Calculated properties

trigonal Mo2Se5Ta2Te3 (P3m1, No. 156), neutral tantalum-on-molybdenum antisite (TaMo) (next to 6 Se), 36 atoms per supercell / HISS / largest spin moment on one atom 0.551 μB
rhombohedral As2AuCs5 (R-3m, No. 166) / PBEsol / volume 38.4 Å³ per atom
orthorhombic Cd4S4SeZn (Imm2, No. 44), mercury-on-cadmium substitution (HgCd) (site 4 of 4), 1 in every 12 substituted / PBEsol / calculated widest gap near the Fermi level 0.805 eV / calculated gap between filled and empty levels 0.805 eV
monoclinic InMg5 (C2/m, No. 12), calcium-on-magnesium substitution (CaMg) (site 3 of 3), 1 in every 45 substituted / PBEsol (remark: doubtful) / density of states within about 0.4 eV of the Fermi level 0.407 states/eV per atom
Sc2TiGa9 (P4/mmm), neutral Sc interstitial, 24-atom cell, from the pure elements / r²SCAN+D3(BJ) / defect formation energy 2.89 eV
tetragonal Al4Co5In (P4/mmm, No. 123), (110) surface, 8.0 Å thick film / HSE06 / density of states within about 0.2 eV of the Fermi level 0.335 states/eV per atom
tetragonal CsGdTe4 (P4/nbm, No. 125), (100) surface, 13.5 Å thick film / r2SCAN / surface energy 0.35 J/m²
rhombohedral C2MoTaV (R3m, No. 160), (11-20) surface, 6.0 Å thick film / HISS+SOC / density of states within about 0.2 eV of the Fermi level 0.298 states/eV per atom
rhombohedral BaBiO3, gallium-on-bismuth substitution (GaBi) (site 1 of 2), 1 in every 6 substituted / PBEsol / substitution energy -1.16 eV
tetragonal MnTa4 (I4/m, No. 87), (110) surface, 10.2 Å thick film / r2SCAN / mean distance to the nearest neighbour 2.631 Å / distance between the film's outermost nuclei 8.591 Å / shortest distance between two atoms 2.486 Å
tetragonal C2TaV (P4mm, No. 99), neutral tantalum-on-vanadium antisite (Ta_V) (site 3 of 3), 48 atoms per supercell / HSE06 / density of states within about 0.4 eV of the Fermi level 0.325 states/eV per atom
trigonal Hf2N4Zr3 (P-3m1, No. 164), (10-10) surface, 5.6 Å thick film / r²SCAN+SOC / density of states within about 0.2 eV of the Fermi level 0.708 states/eV per atom